DFT results

crystal; symmetry; method; L*; a*; yellowness (b*); C*
RuZnP; Pnma; DFT-r2SCAN; 74; -3; 0.00; 3
Ag₅Pt₂Ba₄; #10; DFT-r2SCAN; 72; 2; 0.00; 2
Ta₃YC₄; #65; DFT-r2SCAN; 63; 2; -8; 8
Au₃Ir₂Zr₃; #189; DFT-r2SCAN; 75; 4; -2; 5
ordered LaMg₀.₅Zn₂.₅; #63; DFT-r2SCAN; 82; -2; 0.00; 2
La3Pt2Si3; Cmcm; DFT-r2SCAN; 71; 3; 3; 4
AuNiTi; #107; DFT-r2SCAN; 78; -1; -7; 7
Zn₅Ir₃; #65; DFT-r2SCAN; 78; 0.00; 3; 3